Simulation summary

When a neutral titanium interstitial ($\mathrm{Ti_{i}}$) in titanium(III) sulfide (P$\bar{3}$1c, No. 163) (calculated in a cell of 40 atoms) is calculated with LDA, the N(E) within ~0.4 eV of E$_{F}$ is 0.727 states/eV per atom.
We ran PBEsol on Cd substituting for Zn in ZnAl3 (C2/m) (1 in 9) and found that its N(E) within ~0.4 eV of E$_{F}$ is 0.379 states/eV per atom.
We ran r²SCAN on Na substituting for Li in LiWF6 (Fm-3m) (1 in 4) (remark: doubtful: the average over energy may be far from the value at the Fermi level itself, and can even change the other way) and found that its N(E) within ~0.4 eV of E$_{F}$ is 1.009 states/eV per atom.
We ran optB88-vdW on ZrCu$_{5}$ (P6/mmm, No. 191) and found that its N(E) within ~0.4 eV of E$_{F}$ is 0.703 states/eV per atom.
We ran optB88-vdW on Mg4IrPdGe2 (P-6m2) and found that its N(E) within ~0.4 eV of E$_{F}$ is 0.193 states/eV per atom.
We ran r2SCAN+SOC on a neutral germanium-on-tantalum antisite defect (GeTa) in Ta$_{6}$AlGe (Pm$\bar{3}$, No. 200) (calculated in a cell of 32 atoms) and found that its N(E) within ~0.4 eV of E$_{F}$ is 0.818 states/eV per atom.
We ran r²SCAN on Zn substituting for Al in NiAl (I41/amd) (1 in 18) and found that its N(E) within ~0.4 eV of E$_{F}$ is 0.282 states/eV per atom.
We ran PBEsol on Sr$_{2}$Au$_{3}$ (Cmcm, No. 63) and found that its N(E) within ~0.4 eV of E$_{F}$ is 0.419 states/eV per atom.
We ran WC on Ti$_{4}$Co$_{7}$Ge$_{6}$ (Im$\bar{3}$m, No. 229) and found that its N(E) within ~0.4 eV of E$_{F}$ is 0.758 states/eV per atom.
When Sc$_{7}$P$_{3}$ (P6$_{3}$mc, No. 186) is calculated with vdW-DF2, the N(E) within ~0.4 eV of E$_{F}$ is 1.034 states/eV per atom.
When phosphorus replacing carbon (PC) (next to 3 Hf and 3 Ti) in HfWTi$_{2}$C$_{4}$ (R$\bar{3}$m, No. 166) (1 out of 16) is calculated with HISS (remark: doubtful: the cells may differ in a second way, such as a distortion that only some of them made, so their differences needn't come from the stated change), the N(E) within ~0.4 eV of E$_{F}$ is 0.141 states/eV per atom.
We ran HSE06 on bismuth replacing silicon (BiSi) in titanium disilicide (P3$_{2}$12, No. 153) (1 out of 18) and found that its N(E) within ~0.4 eV of E$_{F}$ is 0.300 states/eV per atom.
We ran PBEsol on a neutral As-on-Rh antisite (4-fold site) in MnRh6SiAs3 (P-6m2) (33-atom cell) and found that its N(E) within ~0.4 eV of E$_{F}$ is 0.495 states/eV per atom, its spin polarization near the Fermi level is -12.74 %, its total magnetization of the cell is 12.83 Bohr magnetons and its maximum local spin moment is 4.185 Bohr magnetons.
We ran PBEsol on FeCo$_{2}$Ni (R3m, No. 160) and found that its N(E) within ~0.4 eV of E$_{F}$ is 1.139 states/eV per atom, its spin polarization near the Fermi level is -43.48 % and its maximum local spin moment is 2.390 Bohr magnetons.
We ran r²SCAN on a neutral Cu vacancy in Heusler TiCu2In (Fm-3m) (32-atom cell) and found that its N(E) within ~0.4 eV of E$_{F}$ is 0.474 states/eV per atom.
We ran SG4 on Ba$_{2}$Ag$_{4}$Sn$_{3}$Bi (P$\bar{4}$m2, No. 115) and found that its N(E) within ~0.4 eV of E$_{F}$ is 0.466 states/eV per atom.
When a neutral fluorine interstitial ($\mathrm{F_{i}}$) in NbMoSeTe$_{3}$ (P3m1, No. 156) (calculated in a cell of 24 atoms) is calculated with r²SCAN, the N(E) within ~0.4 eV of E$_{F}$ is 0.347 states/eV per atom, the spin polarization near the Fermi level is -24.49 %, the total magnetization of the cell is 2.32 Bohr magnetons and the maximum local spin moment is 0.344 Bohr magnetons.
When Ti$_{3}$MoCu$_{2}$ (P4/mmm, No. 123) is calculated with vdW-DF3-opt2, the N(E) within ~0.4 eV of E$_{F}$ is 1.110 states/eV per atom.
When TaNbMo$_{10}$ (C2/m, No. 12) is calculated with r²SCAN, the N(E) within ~0.4 eV of E$_{F}$ is 0.520 states/eV per atom, the polycrystalline shear modulus in the Voigt-Reuss-Hill approximation is 118.8 GPa, the isotropic Young's modulus in the Voigt–Reuss–Hill (VRH) scheme is 309.4 GPa, the alloy formation enthalpy from the P$\bar{3}$m1 parent compounds TaMo$_{5}$ and NbMo$_{5}$ is -0.032 meV atom⁻¹, the Poisson's ratio (Hill) is 0.302 and the longitudinal acoustic velocity (polycrystalline average) is 6.257 km/s.
When fluorine replacing oxygen (FO) in anti-ThCr2Si2-type Gd$_{2}$BiO$_{2}$ (with 25% fluorine) is calculated with PBEsol, the N(E) within ~0.4 eV of E$_{F}$ is 0.715 states/eV per atom, the spin polarization near the Fermi level is -75.81 %, the total magnetization of the cell is 27.66 Bohr magnetons and the maximum local spin moment is 6.789 Bohr magnetons.
We ran sX-LDA on Ca$_{4}$InSb (P4/mmm, No. 123) and found that its N(E) within ~0.4 eV of E$_{F}$ is 0.334 states/eV per atom.
We ran r2SCAN+D3(BJ)-ATM on Zr$_{5}$N$_{5}$O$_{2}$ (C2/m, No. 12) and found that its N(E) within ~0.4 eV of E$_{F}$ is 0.110 states/eV per atom.
When Ta substituting for Hf in La3HfBi5 (P63/mcm) (1 in 4) is calculated with HSE06, the N(E) within ~0.4 eV of E$_{F}$ is 0.235 states/eV per atom.
When Co$_{4}$InSe$_{8}$ (F$\bar{4}$3m, No. 216) is calculated with r2SCAN+rVV10, the N(E) within ~0.4 eV of E$_{F}$ is 0.522 states/eV per atom.